Simulation summary

the reaction MoO2Cl2* → MoOCl2* + O* on Si-terminated tetragonal MoSi2(112) precovered with 7.3 H per nm², 1.24 nm² cell by rev-vdW-DF2 (remark: the surface itself rearranges; the layer rearranges into a higher form than its reference, and a lower one may exist) -> ZPE(TS) − ZPE(reactant state) -0.03 eV
Si3H8* → SiH3SiH2SiH2* + H* step on Ni-terminated δ-Ni2Si(100), indexed with b < a < c, at an Si precoverage of 13.4 nm⁻², surface cell area 1.05 nm² by RPBE//rev-vdW-DF2 (remark: the surface itself rearranges; the reactant is unbound in this method, so this means little) -> energy barrier for the surface reaction from the adsorbed initial state 0.64 eV
reaction Rh(hfac)(a) + O(a) → Rh(CF3C(O)CC(CF3)O)(a) + OH(a) on Rh(100), hfac: hexafluoroacetylacetonate by optB88-vdW//rev-vdW-DF2 (remark: the same calculation in rev-vdW-DF2 missed its lab check; a bond is so stretched that an adsorbate may be little more than its pieces; the barrier may be too low, as DFT didn't follow the whole path) -> transition-state energy relative to the separately adsorbed reactants 1.26 eV
Al3Y (P63/mmc), randomly placed Y atoms on Al sites, 6.2 per 100 lattice sites, or 8% of the Al sites by PBEsol -> DOS at EF 0.48 states/(eV atom)
LiF(100), ligand transfer F* + In(CH3)3 → CH3* + InF(CH3)2, which hands CH3 to a top Li atom (originally bonded to 5 F), 1.18 nm² cell by RPBE//r²SCAN+rVV10 (remark: r2SCAN+rVV10 missed its lab check on barriers; a higher saddle may lie on the way; no saddle was found; the ligand ends on another atom) -> effective activation energy Ea,eff (largest uphill climb from any state to a later one, desorption included) 2.27 eV
Si–C bond cleavage in the SiC or SiCO cluster model SiF3-CH2Si(OH)3 by F⁻ in aqueous solution, 3 additional explicit H₂O, etchant at 1 mol L⁻¹, associative reaction path by LC-ωPBE-D3(BJ)/SMD//B3LYP-D4 (remark: this method missed its lab check) -> Δ‡G at 25 °C (greatest increase from the reactants or any preceding local minimum, counting those off the path) 118.9 kJ mol⁻¹, lg(k/s⁻¹) per bond from Eyring theory at 25 °C and c(etchant) = 1 mol/L -8.0
cubic diamond (carbon), substitutional Pt atom (PtC), charge +1, spin 1/2, about C3v symmetry, nucleus: C with 4 C at 1.50 to 1.56 Å and 1 Pt at 2.52 Å, 1.5 Å from the atom with the most spin, mean of 3 alike by HSE06 -> A(¹³C) principal value (smallest in magnitude) -16.6 MHz, A(¹³C) principal value (second largest in magnitude) -19.3 MHz, ¹³C hyperfine tensor eigenvalue with the largest absolute value -20.1 MHz, core polarisation term of the ¹³C isotropic HFCC 2.03 MHz
ordered Hf0.5Zr0.5O2 (Pc, monoclinic), O–Si defect pair (O_i–Si_Hf), polar orthorhombic phase, Hf and Zr in alternate (001) planes, charge +1, spin 1/2, about C1 symmetry, nucleus: O with 2 Zr at 2.11 to 2.29 Å and 2 Hf at 2.16 to 2.27 Å, 3.51 Å from the atom with the most spin by HSE06 (remark: this charge is never the stable one) -> isotropic ¹⁷O hyperfine constant A_iso -6.97 MHz, uniaxial hyperfine constant b of the oxygen-17 nucleus (A∥ = a + 2b) -4.44 MHz, ¹⁷O quadrupole coupling constant -1.45 MHz, asymmetry of the EFG tensor 0.41, atomic spin population (Voronoi partitioning) 0.024 electrons, spin-up minus spin-down s occupation in the atom's PAW sphere 0.001 electrons